Crystal & Symmetry & Case & Method & Remark & Result \\
\hline
cubic Ag$_2$NiSn & Fm-3m & at the lattice parameters of Cu$_2$NiSn & GGA-PBE & - & D(E) averaged from about 0.2 eV below to about 0.2 eV above E$_F$ 0.386 states/eV per atom; average v$_F$ 8.428 10⁵ m/s; maximum local spin moment 0.000 μ_B \\
hexagonal TaNbN$_2$ & P-6m2 & pressurized to 6 GPa & GGA-PBEsol & - & D(E) averaged from about 0.2 eV below to about 0.2 eV above E$_F$ 0.086 states/eV per atom \\
NiAl & P4/nmm & - & r²SCAN & - & D(E) averaged from about 0.2 eV below to about 0.2 eV above E$_F$ 0.550 states/eV per atom; average v$_F$ 5.189 10⁵ m/s \\
tetragonal AgTlSe$_2$ & I-4m2 & - & r²SCAN+D4 & - & D(E) averaged from about 0.2 eV below to about 0.2 eV above E$_F$ 0.597 states/eV per atom; average v$_F$ 5.293 10⁵ m/s \\
tetragonal Ni$_2$NH & P-4m2 & pressurized to 16 GPa & GGA-PBEsol & doubtful & D(E) averaged from about 0.2 eV below to about 0.2 eV above E$_F$ 0.206 states/eV per atom \\
cubic Co$_2$MoAl & Fm-3m & - & LAK & - & D(E) averaged from about 0.2 eV below to about 0.2 eV above E$_F$ 0.536 states/eV per atom; average v$_F$ 3.021 10⁵ m/s; near-E$_F$ spin polarization 97.43 %; maximum local spin moment 1.402 μ_B \\
tetragonal TiNbRu$_2$ & P4/mmm & - & GGA-PBE & - & D(E) averaged from about 0.2 eV below to about 0.2 eV above E$_F$ 0.799 states/eV per atom; average v$_F$ 3.390 10⁵ m/s \\
rhombohedral WTiC$_2$ & R-3m & - & GGA-PBE & - & D(E) averaged from about 0.2 eV below to about 0.2 eV above E$_F$ 0.326 states/eV per atom; average v$_F$ 5.793 10⁵ m/s \\